Calculated properties

With DFT (r2SCAN), we obtain for Mg2O3Zn in P-3m1, #164 (under uniaxial strain of -3.6% in the [0001] direction) a static dielectric constant ε_0 of 12.5.
Calculations on LiOH (lithium hydroxide) in R3m, #160 with DFT (PBEsol) yield a static dielectric constant ε_0 of 7.6.
With DFT (PBE), we obtain for ZrSiO4 (zirconium silicate) in Cmmm, #65 a static dielectric constant ε_0 of 33.5. In experiments on ZrSiO4 (zircon, I41/amd), the static permittivity is 12 (ceramic, approximate value).
With DFT (PBEsol), we obtain for CdSO4 in Cmcm (on the lattice of CaSO4) a static dielectric constant ε_0 of 11.1.
Calculations on InGaZnO4 in R3m (+2.4% biaxial strain in the (0001) plane) with DFT (PBEsol) (remark: doubtful) yield a static dielectric constant ε_0 of 11.9.
With PBE+D3(BJ), we obtain for GeSiS4 in P-4m2 a static dielectric constant ε_0 of 8.6.
With PBE+D3(BJ), we obtain for CaHMgN in I41md, #109 a static dielectric constant ε_0 of 30.0.
Calculations on w-BN in P63mc with DFT (LDA) yield a static dielectric constant ε_0 of 6.7. In experiments on BN (hexagonal, P63/mmc), the static permittivity is 4 (ceramic, hot isostatically pressed, porosity up to 2%).